First-principles data

orthorhombic La2CrB10 (Pbam, no. 55); DFT (r2SCAN); bulk modulus: 176 GPa
monoclinic Sc2HfZrAs4 (P2/m, no. 10); DFT (r2SCAN); resistivity times mean free path along worst axis: 16.2 ×10⁻¹⁶ Ω m²